First-principles data

When Cs3Sm2TbS6 in C2/m is calculated with r²SCAN+rVV10, the formation energy is -2.2 eV/atom.

We ran r2SCAN meta-GGA on Ni2AuZn in P4/mmm and found that its formation energy is -0.1 eV/atom.